Formula, System, Theory, Remark, Result
amorphous InGaZnO4, "O atom (bonded to 2 In and 2 Zn; 2.86 Å from the defect) at an O vacancy holding one H (charge +1; as H on metal; the missing O was bonded to 1 In, 1 Ga and 2 Zn; nearest metals Zn at 2.1 Å, Ga at 2.1 Å, In at 2.1 Å, Zn at 2.3 Å and Zn at 3.3 Å)", LAK on r²SCAN geometries, "such values missed their lab check; a learned potential made the glass; the sign means little, as η is near 1", quadrupole coupling C_Q of ¹⁷O -1.73 MHz
non-crystalline In–Ga–Zn oxide with [In]:[Ga]:[Zn] = 1:3:2, "O atom (bonded to 1 In, 1 Ga and 1 Zn; 3.63 Å from the defect) at an O vacancy holding one H (charge +1; as H on metal; the missing O was bonded to 3 Ga and 1 Zn; nearest metals Ga at 1.8 Å, Ga at 2.2 Å, Ga at 2.3 Å, Zn at 2.3 Å and Ga at 2.9 Å)", LAK on r²SCAN geometries, such values missed their lab check; a learned potential made the glass, quadrupole coupling C_Q of ¹⁷O 3.03 MHz
non-crystalline In–Ga–Zn oxide with [In]:[Ga]:[Zn] = 2:1:1, "O atom (bonded to 4 In; 3.13 Å from the defect) at an O vacancy (charge +2; the missing O was bonded to 2 In and 1 Zn; nearest metals In at 2.2 Å, Zn at 2.4 Å, In at 2.4 Å, In at 3.1 Å and Zn at 3.2 Å)", HSE06 on r²SCAN geometries, such values missed their lab check; a learned potential made the glass, quadrupole coupling C_Q of ¹⁷O -1.97 MHz
non-crystalline In–Ga–Zn oxide with [In]:[Ga]:[Zn] = 2:1:2, "O atom (bonded to 2 In and 1 Zn at 2.06 to 2.12 Å), quenched, defect-free, sample ID 1", HSE06 on r²SCAN geometries, such values missed their lab check; a learned potential made the glass, quadrupole coupling C_Q of ¹⁷O -3.24 MHz
non-crystalline In–Ga–Zn oxide with [In]:[Ga]:[Zn] = 2:3:1, "O atom (bonded to 1 In, 1 Ga and 1 Zn; 3.34 Å from the defect) at interstitial H (charge -1; as a hydroxyl; nearest metals Ga at 2.5 Å, In at 2.5 Å, Ga at 2.6 Å, Ga at 3.0 Å and Ga at 3.0 Å)", r2SCAN, "such values missed their lab check; a learned potential made the glass; it may ionize in a larger cell; metals trap two of the electrons, and in HSE06 such forms are almost never as stable as charge +1; the sign means little, as η is near 1", quadrupole coupling C_Q of ¹⁷O 3.60 MHz; field-gradient asymmetry η 0.93
amorphous GaZnO_x (Ga/Zn = 2/1), "O atom (bonded to 2 Ga and 1 Zn; 3.74 Å from the defect) at an O vacancy holding one H (charge +1; as H on metal; the missing O was bonded to 3 Ga; nearest metals Ga at 1.8 Å, Ga at 2.0 Å, Ga at 2.3 Å, Ga at 3.3 Å and Zn at 3.4 Å)", r2SCAN, "such values missed their lab check; a learned potential made the glass; the sign means little, as η is near 1", quadrupole coupling C_Q of ¹⁷O -4.51 MHz; field-gradient asymmetry η 0.96
non-crystalline In–Ga–Zn oxide with [In]:[Ga]:[Zn] = 3:1:2, "O atom (bonded to 3 In and 1 Zn at 2.08 to 2.32 Å), quenched, defect-free, sample ID 7", HSE06 on r²SCAN geometries, such values missed their lab check; a learned potential made the glass, quadrupole coupling C_Q of ¹⁷O -3.43 MHz
amorphous In-Ga-Zn oxide (In:Ga:Zn = 1:2:1), "O atom (bonded to 1 In, 1 Ga and 2 Zn; 3.40 Å from the defect) at an O vacancy holding one H (charge +1; as H on metal; the missing O was bonded to 1 In, 2 Ga and 1 Zn; nearest metals Zn at 1.9 Å, In at 2.0 Å, Ga at 2.4 Å, Ga at 2.9 Å and Ga at 3.2 Å)", LAK on r²SCAN geometries, such values missed their lab check; a learned potential made the glass; includes a lasting rearrangement of the glass, quadrupole coupling C_Q of ¹⁷O 3.12 MHz